## monoclinic In2Ge2O7, ruthenium-on-indium substitution (Ru_In), 1 in 6
HISS results
calculated energy gap between occupied and unoccupied states: 3.155 eV
total spin magnetic moment of the cell: 1 μ_B
maximum atom-resolved spin moment: 0.754 μ_B

## CaRuGa2 (space group R-3m), (11-20) surface, 4.2 Å film
PET-MAD-S 1.6 (machine-learned potential) results
surface energy σ: 1.08 J/m2

## LaRu2Ga2B (space group P4/mmm), cadmium-on-gallium substitution (Cd_Ga), 1 in 8
MACE-MPA-0 (machine-learned potential) results
ΔE_sub: 1.36 eV

## Cs2TeCl4I2 (space group I4/mmm)
HSE06 results
calculated smallest valence-to-conduction band gap at the same k-point: 2.782 eV
harmonic mean of the directional hole effective masses: 1.528 m0

## BaCaIrGa (space group R3m), (11-20) facet, 8.6 Å film
HSE06 results
remark: doubtful: it includes the strain energy of another functional's geometry
surface energy σ: 0.59 J/m2

## AgCu2 (space group I4/mmm), (101) facet, 10.6 Å film
PBEsol results
DOS within ~0.2 eV of EF: 0.301 states/eV per atom

## Mg4Sc5Rh (space group P4/mmm)
PET-OMAD-S (machine-learned potential) results
B0: 55 GPa

## V6IrAl (space group Pm-3), neutral vanadium antisite on the iridium site, 32-atom cell
r²SCAN results
DOS within ~0.4 eV of EF: 0.884 states/eV per atom

## MgYPt2 (space group Fm-3m), (110) facet, 7.0 Å film
mBEEF results
remark: doubtful
electron work function: 3.82 eV

## CaF2 (space group Fm-3m), (311) facet, 16.3 Å film
HSE06 results
surface energy σ: 0.97 J/m2
lab value: CaF2 (Fm-3m): surface energy = 0.45 J/m² (298 K)

## benitoite-type BaSi4O9, sulfur-on-oxygen substitution (S_O) (3-fold site), 1 in 18
HSE06 results
calculated largest energy gap near the Fermi level: 5.262 eV
calculated energy gap between occupied and unoccupied states: 5.262 eV

## W3VS4Te4 (space group P3m1), selenium-on-tellurium substitution (Se_Te) (site 2 of 4), 1 in 16
PBEsol+DMFT results
largest long-lived d-shell local moment in the paramagnetic state: 0.775 μ_B
max. d-shell μ_inst: 2.015 μ_B

## Ba3Cu2O6 (space group I4/mmm), (101) facet, 7.7 Å film
vdW-DF-cx results
DOS within ~0.2 eV of EF: 0.835 states/eV per atom

## CuNi3Sn2Sb (space group Cm)
HSE06 results
calculated bandgap energy: 0.00 eV

## Ag3Al (space group C2/c), (001) surface, 4.7 Å film
r²SCAN results
surface energy σ: 0.89 J/m2

## BaMg2AuZn (space group I4mm)
PBEsol results
DOS within ~0.4 eV of EF: 0.635 states/eV per atom